DFT results

Calculations on the gas-phase dissociative electron attachment e⁻ + Rh(PF3)3 → Rh(PF3)2⁻ + PF3 with PBE0-D3(BJ)//ωB97X-D3(BJ) (remark: not checked against measurements) yield a thermochemical threshold energy at 0 K of -1.02 eV.

Calculations on dissociative electron ionisation of isolated CF<sub>3</sub>CH<sub>2</sub>I to CF<sub>3</sub>CH<sub>2</sub>⁺ + I + 2e⁻ (cation rearranged) (parent molecule: 1,1,1-trifluoro-2-iodoethane) with ωB97M-V//ωB97X-D3(BJ) yield a thermochemical threshold energy at 0 K of 11.14 eV.

With PBE0-D3(BJ)//ωB97X-D3(BJ), we obtain for the gas-phase dissociative ionization e⁻ + AlCl(OEt) → Al(OEt)⁺ + Cl + 2 e⁻ (remark: not checked against measurements) a thermochemical threshold energy at 0 K of 11.64 eV.

With CCSD(T)//ωB97X-D3(BJ), we obtain for the gas-phase dipolar dissociation e⁻ + SbI → Sb⁺ + I⁻ + e⁻ (remark: not checked against measurements; an atom's spin-orbit lowering may be too small) a thermochemical threshold energy at 0 K of 7.67 eV.

With B2GP-PLYP-D3(BJ)//ωB97X-D3(BJ), we obtain for the gas-phase dissociative electron attachment e⁻ + Si(SiMe3)Cl2 → SiCl2⁻ + SiMe3 (remark: not checked against measurements) a thermochemical threshold energy at 0 K of 0.68 eV.

Calculations on the gas-phase electron-impact dissociative ionization WHF<sub>3</sub> + e⁻ → H⁺ + WF<sub>3</sub> + 2e⁻ with ωB97M-V//ωB97X-D3(BJ) (remark: not checked against measurements; a ground state's spin is unsure) yield a thermochemical threshold energy at 0 K of 16.35 eV.

With r2SCAN-D4//ωB97X-D3(BJ), we obtain for the gas-phase dissociative electron attachment e⁻ + InO(OH) → InO⁻ + OH (remark: not checked against measurements) a thermochemical threshold energy at 0 K of 0.78 eV.

Calculations on the gas-phase electron-impact dissociative ionization SiBr<sub>3</sub>I + e⁻ → I⁺ + SiBr<sub>3</sub> + 2e⁻ with PBE0-D3(BJ)//ωB97X-D3(BJ) (remark: not checked against measurements) yield a thermochemical threshold energy at 0 K of 13.28 eV.

With CCSD(T)//ωB97X-D3(BJ), we obtain for the gas-phase ion-pair formation e⁻ + ScH(NHMe)2 → Sc(NHMe)2⁺ + H⁻ + e⁻ (remark: not checked against measurements) a thermochemical threshold energy at 0 K of 8.06 eV.

Calculations on the gas-phase dissociative ionization e⁻ + NEtMe2 → NEtMe + CH3⁺ + 2 e⁻ (parent molecule: ethyldimethylamine) with ωB97M-V//ωB97X-D3(BJ) yield a thermochemical threshold energy at 0 K of 12.97 eV.

Calculations on the gas-phase dissociative ionization e⁻ + GeH2(NCMe) → GeH2 + MeCN⁺ + 2 e⁻ (NCMe: acetonitrile) with B2GP-PLYP-D3(BJ)//ωB97X-D3(BJ) (remark: not checked against measurements) yield a thermochemical threshold energy at 0 K of 12.77 eV.

With r2SCAN-D4//ωB97X-D3(BJ), we obtain for Br⁻ formation from gaseous GaClBr<sub>2</sub> by electron-induced ion-pair dissociation, leaving GaClBr⁺ (remark: not checked against measurements) a thermochemical threshold energy at 0 K of 8.27 eV.